Computed values

amorphous Al2O3 with 7.2 OH per nm², reaction CHO2* + H* → H2 + CO2* at a full inhibitor layer of HCOOH (bound by HCOOH + OH* → CHO2* + H2O; 4.5 per nm²), 1.11 nm² cell by ωB97M-V//r²SCAN+rVV10 (remark: r2SCAN+rVV10 missed its lab check on layers' densities and losses; one patch of a glass that a learned potential made; the initial surface has a lower form; the slab has a lower form) -> activation barrier 2.25 eV
4H-SiC [P63mc], interstitial C next to interstitial N, 4H polytype, charge -1, C1 symmetry, local vibrational mode: the 2nd highest of 7, shared by the defect's N and C by r2SCAN -> ν_harm(¹⁵N) − ν_harm(¹⁴N) for isotopic substitution of the defect N -14.1 cm-1, ¹²C→¹³C isotope shift of the harmonic frequency for the defect's C atom -23.2 cm-1
the gas-phase dissociative ionization e⁻ + SiMe2(SH) → SiMe2⁺ + SH + 2 e⁻ by CCSD(T)//ωB97X-D3(BJ) (remark: not checked against measurements) -> 0 K thermochemical threshold energy 10.65 eV
the reaction CF3* → CF2* + F* on Mo(110) by rev-vdW-DF2 (remark: further bonds break past the saddle) -> breaking C-F bond distance at the TS 1.76 Å, imaginary frequency of the transition state (magnitude, rigid slab) 302 cm-1, net adsorbate charge at the transition state from Bader analysis -0.78 e, change in forward activation energy on including zero-point energy -0.03 eV